First-principles data

[PBEsol] HgPbSe2, 2D slab, ε_biax = -1.5% in plane (remark: without LO-TO splitting): highest-frequency Γ mode without LO–TO splitting = 175 cm^-1